Simulation summary

## SiMe3Cl adsorbed on amorphous SiO2 with 4.1 Si-CH3 per nm², coverage 0.69 per nm², intact
r2SCAN+rVV10 results
remark: one small patch, and a learned potential made the glass
shortest nonbonded distance from adsorbate Cl to surface H: 2.76 Å
largest change in Si-Cl bond length on adsorption: 0.013 Å

## SiHCl3 adsorbed on CH3-terminated Si(111), with one CH3 on each top Si atom, coverage 0.87 per nm², intact
r2SCAN+rVV10 results
shortest nonbonded distance from adsorbate Cl to surface H: 3.10 Å
largest change in Si-Cl bond length on adsorption: 0.001 Å
largest change in Si-H bond length on adsorption: 0.000 Å